## hexagonal magnesium boron nitride, under biaxial strain of +0.5% in the (11-20) plane
PBEsol results
lowest optical phonon frequency at Γ (imaginary shown as negative): 51.45 cm-1

## cubic Na3Sb (Fm-3m), +1% uniaxial strain along [001]
HSE06 results
theoretical E<sub>g</sub> (direct): 1.081 eV
energy relative to the unstrained structure: -0.059 meV/atom
uniaxial stress (tension positive): 0.097 GPa
experiment: Na3Sb (hexagonal, Na3As type, P63/mmc): band gap 1.1 eV (n-type)

## LuMgNO (P4/mmm), with the lattice vectors of LuFeNO
PBEsol results
lowest optical phonon frequency at Γ (imaginary shown as negative): 99.14 cm-1

## FeB-type TiSi (Pnma), -0.5% biaxial strain in the (001) plane
HSE06 results
lowest optical phonon frequency at Γ (imaginary shown as negative): 177.2 cm-1

## V<sub>2</sub>W<sub>2</sub>O<sub>11</sub> (R-3m)
rVV10 results
remark: without LO-TO splitting
highest optical phonon frequency at Γ: 1009 cm-1

## Ta<sub>2</sub>TiN<sub>3</sub> (P6<sub>3</sub>/mmc)
r2SCAN+SOC results
mean density of states in a window of roughly ±0.4 eV centred on E<sub>F</sub>: 0.434 states/eV per atom

## MnReRh<sub>4</sub>Al<sub>6</sub> (I4/mmm)
revTPSS results
magnetic moment: 0.26 Bohr magnetons per atom

## Cs<sub>2</sub>RbRhCl<sub>6</sub> (Fm-3m), [110], [001] shear strain component = +1.5%
r2SCAN results
average high-frequency dielectric constant: 2.916
orientationally averaged refractive index in the long-wavelength limit: 1.708

## AuSn<sub>2</sub> (Pnnm), under biaxial strain of +4.5% in the (010) plane
PET-OMat-S (machine-learned potential) results
remark: doubtful: it relaxed to a cell whose proportions differ from the given one's by over 8%
lowest optical phonon frequency at Γ (imaginary shown as negative): 15.82 cm-1

## YMgRh<sub>2</sub>Ge<sub>2</sub> (P-3m1)
PET-OMat-S (machine-learned potential) results
remark: without LO-TO splitting
highest optical phonon frequency at Γ: 323 cm-1

## Hg<sub>2</sub>Zn<sub>4</sub>S<sub>3</sub>Se<sub>3</sub> (P3m1), +2% [0001] uniaxial strain
vdW-DF3-opt2 results
volume per atom: 23.5 A^3/atom

## CsScS<sub>2</sub> (P6<sub>3</sub>/mmc), under 6 GPa pressure
LDA (VWN)+SOC results
theoretical E<sub>g</sub> (direct): 2.263 eV

## Ga3AlP2Sb2 (P3m1), +1% uniaxial strain along [11-20]
r2SCAN results
cell parameter a: 4.091 Å
c lattice constant: 13.54 Å
mass density: 4.554 g/cm^3
average distance from each atom to its closest neighbor: 2.449 Å
shortest Sb–X distance (X in the first shell): 2.575 Å
longest Sb–X distance (X = first-shell neighbor): 2.653 Å

## ordered K<sub>1.5</sub>Na<sub>0.5</sub>Mo<sub>0.5</sub>W<sub>0.5</sub>O<sub>4</sub> (P3m1), +0.5% [11-20] uniaxial strain
MACE-MPA-0 (machine-learned potential) results
remark: doubtful: the cells may differ in a second way, such as a distortion that only some of them made, so their differences needn't come from the stated change
volume per atom: 18.7 A^3/atom

## Sc2InGaN4 (Amm2)
rev-vdW-DF2 results
theoretical electronic band gap: 1.47 eV

## wurtzite gallium(III) phosphide, under biaxial strain of +1% in the (11-20) plane
LDA results
energy relative to the unstrained structure: 2.415 meV/atom
average in-plane stress (σ<sub>xx</sub> + σ<sub>yy</sub>)/2 (tensile > 0): 1.938 GPa

## BaHgPH (P4/nmm)
PBEsol results
bulk elastic modulus: 43 GPa

## HfGe2 (Cmcm)
PET-MAD-S 1.6 (machine-learned potential) results
remark: without LO-TO splitting
highest optical phonon frequency at Γ: 242 cm-1

## CaPtAs<sub>2</sub>O<sub>8</sub> (C2/m), +2% (001) biaxial strain, out-of-plane dimension fixed
r2SCAN results
lowest optical phonon frequency at Γ (imaginary shown as negative): 74.14 cm-1
average high-frequency dielectric constant: 3.965
orientationally averaged refractive index in the long-wavelength limit: 1.991

## Y<sub>2</sub>Rh<sub>3</sub>Zn (R-3m)
PBEsol results
volume per atom: 17.2 A^3/atom

## PdNi3Ge2 (P4mm)
PBEsol results
basal-plane resistivity scaling figure of merit (ρ<sub>0λ</sub>): 25.08 10⁻¹⁶ Ω m²
c-axis resistivity scaling figure of merit (ρ<sub>0λ</sub>): 33.59 10⁻¹⁶ Ω m²
VRH Poisson's ratio: 0.394
longitudinal sound velocity v<sub>l</sub> (polycrystalline): 5.088 km/s
S-wave velocity of the polycrystalline material: 2.128 km/s
Debye temperature derived from elastic moduli: 307.2 K

## InTlBi2 (I-42d)
SevenNet-0 (machine-learned potential) results
remark: without LO-TO splitting
highest optical phonon frequency at Γ: 127 cm-1

## Mg<sub>2</sub>BeZnS<sub>4</sub> (R3m)
PET-OMat-S (machine-learned potential) results
volume per atom: 20.1 A^3/atom

## Ti<sub>2</sub>Ni<sub>2</sub>Ga (Cmmm)
HSE06 results
remark: doubtful: it includes the strain energy of another functional's geometry
formation energy per atom: -0.42 eV per atom